MACE-MPA-0 (machine-learned potential) predicts that As₃Be₂PPbSn in P1 has an enthalpy of formation of -0.1 eV/atom. SevenNet-l3i5 (machine-learned potential) gives BaF₄Ge in P4/mmm an enthalpy of formation of -2.9 eV/atom. rVV10 gives Co₄GeIn₃ in Pmmm (remark: doubtful: it includes the strain energy of another functional's geometry) an enthalpy of formation of 0.2 eV/atom. RPA@r²SCAN predicts that RuTaV₂ in F4̄3m has an enthalpy of formation of -0.3 eV/atom. PBEsol+D3(BJ) gives F₆MgZn₂ in P3̄1m an enthalpy of formation of -2.7 eV/atom. r²SCAN+SOC predicts that ZnCuIr4Sn4 in C2/m (remark: doubtful: it includes the strain energy of another functional's geometry) has an enthalpy of formation of -0.1 eV/atom. r²SCAN+SOC gives Cu₄NbPt in F4̄3m an enthalpy of formation of -0.2 eV/atom. r²SCAN+rVV10 predicts that AuGeZn₂ in P6₃/mmc (remark: doubtful: it includes the strain energy of another functional's geometry) has an enthalpy of formation of 0.2 eV/atom. HSE gives CuSc₃Si₂Y₃ in P6̄2m (remark: doubtful: it includes the strain energy of another functional's geometry) an enthalpy of formation of -0.5 eV/atom. HSE gives As₂GaIn₅P₂Sb₂ in C2 an enthalpy of formation of -0.3 eV/atom. optB88-vdW predicts that Pd₃Se₄V in P4̄3m has an enthalpy of formation of -0.3 eV/atom. HSE predicts that Ga4AlP2As3 in R3m has an enthalpy of formation of -0.5 eV/atom. PET-OMAD-S (machine-learned potential) gives Ge3Sn3S2Se4 in P-3m1 an enthalpy of formation of -0.3 eV/atom. rev-vdW-DF2 gives ScHfRh2 in Fm-3m an enthalpy of formation of -0.9 eV/atom. SCAN+rVV10 gives TeSe3O8 in Pm an enthalpy of formation of -0.9 eV/atom. LDA gives BaSrBiSbO6 in R3 an enthalpy of formation of -2.4 eV/atom. MACE-MPA-0 (machine-learned potential) predicts that Mo4GeSn3 in P-6m2 (remark: doubtful: it relaxed to a cell whose proportions differ from the given one's by over 8%) has an enthalpy of formation of 0.2 eV/atom. HSE predicts that Br₆MgRbSb in P312 has an enthalpy of formation of -1.3 eV/atom. LDA predicts that Ca₂CuInP₂ in P6̄m2 has an enthalpy of formation of -0.6 eV/atom. HSE predicts that AgCuSrZn in R3m has an enthalpy of formation of -0.2 eV/atom. BEEF-vdW gives Au₂CuSbSe₄ in I4̄2m an enthalpy of formation of 0.0 eV/atom. optB88-vdW gives BaF₈Ra₃ in Pm3̄m (remark: doubtful: it includes the strain energy of another functional's geometry) an enthalpy of formation of -4.0 eV/atom. r²SCAN predicts that N₃Ru₂Zr in P4/mmm has an enthalpy of formation of -0.2 eV/atom. r²SCAN gives FeGeIrRh in F4̄3m (remark: doubtful) an enthalpy of formation of -0.2 eV/atom.